First-principles data

CaGeSi4 (space group P-3m1, #164) | r²SCAN, for the best-conducting or the mean polarisation | photon energy at which transitions between bands give an ε2 of 1 for the best-conducting or the mean polarisation 1.24 eV